Calculated properties

compound; symmetry; case; method; work function [eV]
In2GaAsSb2; Imm2, #44; (010) face, 6.6 Å thick; LDA; 4.83